At the DFT-r2SCAN level, a Zn atom (bonded to 4 O; 3.75 Å from the defect) at an O vacancy (charge 0; the missing O was bonded to 1 Ga and 2 Zn; nearest metals Ga at 1.5 Å, Zn at 1.6 Å, Zn at 1.7 Å, Zn at 3.2 Å and Ga at 3.3 Å) in amorphous InGaZnO_x (In/Ga/Zn molar ratio 1/1/2) (remark: not checked against measurements; a learned potential made the glass; with the core hole its sign may differ) shows an initial-state Zn 1s core-level binding energy shift relative to the Zn average in the defect-free film of 0.37 eV and a change in the atom's initial-state Zn 1s binding energy on introducing the defect of 0.14 eV. At the ωB97M-V/SMD//B3LYP-D4 with no outer waters level, aqueous [Cu(C2H4NO2)(H2O)] (distorted T-shaped, singlet, ligand bound by 1 amine N and 1 carboxyl O; ligand, in any protonation state: glycinate) shows an intrinsic atomic orbital (IAO) charge of the Cu atom of 0.72 e, an intrinsic atomic orbital charge on the glycinate ligand of -0.82 e, an IAO charge on the water ligand of 0.10 e and an IAO charge on the most positive H of 0.442 e. According to HISS, a Sn dopant on a Zn site (Sn<sub>Zn</sub>) in cubic ZnS (net spin moment: 1 μB for charge +1, 0 μB for charge 0) (remark: this method missed its lab check) has a (0/+1) thermodynamic transition level above the valence band edge of 2.16 eV and a (0/+1) thermodynamic transition level below the conduction band edge of 1.76 eV. At the LAK on r2SCAN geometries level, an In atom (bonded to 6 O; 3.85 Å from the defect) at an O vacancy holding one H (charge -1; as H on metal; the missing O was bonded to 3 In; nearest metals In at 1.4 Å, In at 1.9 Å, In at 2.3 Å, In at 3.1 Å and In at 3.8 Å) in In<sub>2</sub>O<sub>3</sub> in the amorphous phase (remark: such values missed their lab check, which had only other elements; a learned potential made the glass; metals trap two of the electrons, and in HSE06 such forms are almost never as stable as charge +1) shows a C_Q (e²qQ/h) of ¹¹⁵In of -287 MHz.